DFT results

HSE06 hybrid DFT predicts that monoclinic Al₂Zn₂MgTe₆ (space group C2, no. 5) has a theoretical direct gap Eg^dir of 2.51 eV.
r2SCAN meta-GGA predicts that TaNi2Pd (space group P4/nmm) has a magnetization M of 0.00 μ_B/atom.
HSE06 hybrid DFT predicts that CdS (space group P63/mmc) has a theoretical electronic band gap of 1.71 eV. In experiments on CdS (phase not stated), the band gap is 2.42 eV (direct, bulk).
HSE06 hybrid DFT predicts that rhombohedral SnCa₃O (space group R-3m, no. 166) has a magnetization M of 0.00 μ_B/atom.
r2SCAN meta-GGA gives cubic perovskite AgMgF3 (space group Pm-3m) a magnetization M of 0.00 μ_B/atom.
r²SCAN+rVV10 gives NiTiF8 (space group P21212) (no spin) a bulk modulus B of 38 GPa.
r2SCAN meta-GGA gives the (01-12) surface of Sc2MoAl3 (space group R-3m) a specific surface energy of 1.86 J/m2.
r²SCAN+rVV10 gives tetragonal ZnLi₂GeTe₄ (space group I-42m, no. 121) a formation enthalpy of -0.56 eV/atom.
r2SCAN meta-GGA gives the (10-2) surface of CaAl3SiN5 (space group P21) a specific surface energy of 1.75 J/m2.
HSE06 hybrid DFT predicts that Cu2PtSiSe4 (space group I-42m) has a density ρ of 6.51 g/cm3 and an E_hull (compound itself excluded from the hull) of 184 meV per atom.
r²SCAN+U+rVV10 predicts that VO2F (space group C2/c) has a G-modulus of 27 GPa and a Young modulus of 64 GPa.
the study of doping limits (r²SCAN, against HSE06's band edges) gives monoclinic Sn₂Zn₃Rb₂S₈ (space group C2, no. 5) a p-type doping limit above the VBM of 0.94 eV, an n-type dopability limit below the conduction-band minimum (CBM) of 1.07 eV and a lower of the n-type and p-type doping limits of 0.94 eV.
r2SCAN meta-GGA predicts that orthorhombic Ni₂₃Ge₆Se₄ (space group C222, no. 21) has a formation enthalpy of -0.26 eV/atom.
r²SCAN+rVV10 gives rhombohedral Pt₂CsSe₃ (space group R-3m, no. 166) a magnetization M of 0.00 μ_B/atom.
r2SCAN meta-GGA gives Mn2TaAl (space group Fm-3m) a largest local moment of 2.95 μ_B, a magnetization of 0.92 T, a modulus of the electron spin polarization P(EF) of 9 % and an energy of the lowest non-ferromagnetic order relative to the ferromagnetic state of 105 meV per magnetic atom.
r2SCAN meta-GGA gives rhombohedral Ni₁₃Ca₃Sr (space group R3m, no. 160) a particle elongation (Gibbs–Wulff construction) of 1, an ECS flatness of 2.9, a fraction of the Wulff shape covered by the predominant {hkl} family of 60 %, a mean surface energy of the equilibrium morphology of 0.84 J/m2 and a formation energy of a 5-nanometer particle of 0.131 eV/atom.